formula & space group & system & method & remark & result \\
\hline
perovskite BiRhO₃(010) surface & - & top layer a half-occupied layer of BiO, then O, from the bulk band edges & r²SCAN & - & E_vac − E_VBM 4.5 eV \\
intermetallic V₃Sn & Pm3̄n & neutral vanadium vacancy, V-rich & r²SCAN & - & unrelaxed formation energy E_f 2.03 eV; change in net magnetic moment 2.9 Bohr magnetons \\
lanthanum zirconium fluoride LaZr₂F₁₁ & Ibam & (100) surface plane, top layer 2 F, then ZrF & r²SCAN & - & F surface-atom displacement along the outward normal, referenced to the slab center 0.07 Å \\
MoTe2 & P-6m2 & Nb on Mo's site, site 2h at 1/3 2/3 0.32 & r2SCAN+rVV10 with HSE06 band edges & - & ZPL energy for electron capture by the 0 charge state 0.96 eV; d_FC (electron capture, initial charge state 0) 0.03 eV; luminescence band maximum for radiative capture of an electron by the defect with charge 0 0.93 eV; photoluminescence linewidth at room temperature for recombination of a conduction-band electron with the defect in charge state 0 0.09 eV \\
Cu2InAlSe3S & P1 & (100) surface, ending in Cu over Se, from the bulk band edges & r²SCAN & - & EA 4.5 eV \\
Ag₂HgGeS₄ & I4̄2m & substitutional nitrogen impurity at the sulfur site, in the growth that favours it most & r2SCAN with HSE06 band edges & - & defect formation energy at the valence band maximum (q = -1) 3.98 eV \\
AlB2-type NbB₂ & - & - & r²SCAN & - & nearest-neighbour B–B distance 1.79 Å; shortest Nb–B bond length 2.44 Å \\
wurtzite GaN & P63mc & interstitial H next to interstitial H & r²SCAN & - & association energy (energy released on pairing) for (Hᵢ–Hᵢ)²⁺ formed from Hᵢ⁺ + Hᵢ⁺ -0.29 eV; association energy (energy released on pairing) for (Hᵢ–Hᵢ)⁰ formed from Hᵢ⁻ + Hᵢ⁺ 1.77 eV \\
hafnium zirconium oxide HfZrO₄ & Pc & substitutional strontium impurity at the hafnium site next to an oxygen vacancy, an ordered alloy & r²SCAN & the host may rearrange around Sr_Hf–v_O(+2) & metastable E(2+/+) - E_VBM -0.08 eV \\
gold phosphide AuP₁₀ & P1̄ & (100) surface plane, top layer 2 P, then 2 P and AuP, from the bulk band edges & r2SCAN+rVV10 & - & EA 3.9 eV \\
monoclinic HfO2 & P21/c & Ba on Hf's site next to W on Hf's site & r²SCAN & some electrons of Ba_Hf–W_Hf(-3) may be the host's own & E(2−/3−) - E_VBM 4.67 eV \\
barium lanthanum manganese sulfide BaLa₂MnS₅ & I4/mcm & (101) surface plane, top layer La, then S, from the bulk band edges & HSE & - & EA 2.3 eV \\